First-principles data

With ωB97X-D3(BJ), we obtain for the transition state of the gas-phase abstraction Co(acac)2 + OH → Co(CH3C(O)CHC(CH2)O)(acac) + H2O (quintet path; acac: acetylacetonate) an imaginary frequency magnitude of 1234 cm^-1, a d(C–O) of the additional bond between the reactants of 2.50 Å, a C-O MBO (additional reactant–reactant bond) of 0.13, a net Hirshfeld charge on the first reactant moiety of 0.10 e and a net unpaired spin population on the atoms from the first reactant of 3.38. Calculations on the transition state of the gas-phase silylation MoBr4 + SiH2Cl2 → Mo(SiHCl2)Br3 + HBr (triplet path) with ωB97X-V yield an imaginary frequency magnitude of 642 cm^-1, a d(Mo–H) of the additional bond between the reactants of 1.86 Å, a Mo-H MBO (additional reactant–reactant bond) of 0.29, a net Hirshfeld charge on the first reactant moiety of -0.05 e and a net unpaired spin population on the atoms from the first reactant of 1.99. Calculations on the transition state of the gas-phase ligand exchange Ti(N(CH3)2)3Cp + SiH2Cl2 → Ti(N(CH3)2)2CpCl + SiH2ClN(CH3)2 (singlet path) with ωB97X-D3(BJ) yield an imaginary frequency magnitude of 82 cm^-1 and a net Hirshfeld charge on the first reactant moiety of 0.26 e. With ωB97X-D3(BJ), we obtain for the transition state of the gas-phase protolysis HfCl3F + HF → HfCl2F2 + HCl (singlet path) an imaginary frequency magnitude of 458 cm^-1 and a net Hirshfeld charge on the first reactant moiety of 0.03 e.